| Formula | Space group | Method | Distance to the convex hull [meV atom⁻¹] | Cohesive energy per atom [eV per atom] | Mass density [g/cc] |
|---|---|---|---|---|---|
| La2MnN3 | Immm | r2SCAN meta-GGA | 0.0 | 5.52 | 6.80 |